DFT results

## M-yttrium orthotantalate
r²SCAN+rVV10 results
remark: doubtful: it includes the strain energy of another functional's geometry
energy relative to the P2/c structure: 4.61 meV/atom

## hexagonal SiSn (space group P6_3mc)
optB88-vdW results
remark: doubtful: it includes the strain energy of another functional's geometry
energy relative to the P2/c structure: -142.8 meV/atom

## monoclinic lutetium orthotantalate (space group Pc)
r2SCAN results
energy relative to the P2/c structure: 34.12 meV/atom

## orthorhombic zinc tin trioxide (space group Pnma)
PBE+D3 results
remark: doubtful: it includes the strain energy of another functional's geometry
energy relative to the P2/c structure: -103.2 meV/atom